1. SnPt$_6$Nb (space group P4/mmm): r²SCAN heat of formation -0.5 eV per atom
2. Ga$_3$InAs$_2$SbP (space group Pm): SG4 heat of formation -0.2 eV per atom